Simulation summary

[HSEsol] Y₃ScAg₂ [P4/mmm], (110) surface, 10.1 Å thick (remark: doubtful: it includes the strain energy of another functional's geometry): surface energy = 1.05 J/m²
[vdW-DF-C09] ZnVO₃ [P1̄], (001) surface, 10.0 Å thick: ionization potential = 4.40 eV
[DFT-LDA] MgAg₂SnSe₄ [I4̄], Cd_Ag center (site 2 of 2), site fraction 1/8 (remark: doubtful: it includes the strain energy of another functional's geometry): substitution energy = -0.27 eV
[r2SCAN meta-GGA] SrHf14Si9 [Cm], close pair: density of states within about 0.4 eV of the Fermi level = 0.486 states/eV per atom
[r2SCAN meta-GGA] Pd₄Ag₅ [I4/mmm]: lattice constant a = 8.511 Å, lattice constant c = 4.022 Å, density = 11.00 g/cm³, mean distance to the nearest neighbour = 2.819 Å, mean distance from Ag to its 12 nearest neighbours = 2.843 Å
[HSE06+D3] Sn₂PtS₄Se₂ [Cm], nanosheet, 1L: cleavage energy = 0.24 J/m²
[r2SCAN meta-GGA] CuInTe₂ (copper indium ditelluride) [I4̄2d], Rh_In center, site fraction 1/8: mean distance from the doped site to its 4 nearest neighbours = 2.580 Å, change in volume per atom = -2.604 %
[HSE06 hybrid DFT] LaAuAs [P6₃/mmc], (112̄0) surface, 4.4 Å thick (remark: doubtful: it includes the strain energy of another functional's geometry): surface energy = 0.87 J/m²
[PBEsol+DMFT] TaV2N [C2/m], (001) surface, 11.3 Å film: calculated band gap = 0.00 eV
[r2SCAN+rVV10+SOC] Nb₄AuZnC₂ [P6̄m2]: density of states within about 0.4 eV of the Fermi level = 0.451 states/eV per atom
[HSE06 hybrid DFT] ZnCdSiF₈ [Cm]: calculated band gap = 6.28 eV
[r2SCAN meta-GGA] Ta₃Nb₅ [Im3̄m]: density of states within about 0.4 eV of the Fermi level = 1.355 states/eV per atom
[DFT (PBEsol)] Ti₃Rh₂NiGaAl₂ [Amm2], neutral Ni_Ti center (site 2 of 2), 27-atom supercell, elemental reference states: defect formation energy = 1.52 eV
[r2SCAN meta-GGA] InGa₃Al₂N₆ [P31m], (101̄0) surface, 9.6 Å thick: calculated smallest direct gap = 2.290 eV
[HSE06 hybrid DFT] Mn₂N (dimanganese nitride) [P3̄1m], neutral V_Mn center, 27-atom host supercell: density of states within about 0.4 eV of the Fermi level = 0.342 states/eV per atom, spin polarisation near the Fermi level = -9.97 %, net spin moment of the cell = 48.46 μB, largest spin moment on one atom = 2.958 μB
[HSE06 hybrid DFT] TiTaMo₂ [Cmcm], (001) surface, 4.5 Å thick: density of states within about 0.2 eV of the Fermi level = 1.096 states/eV per atom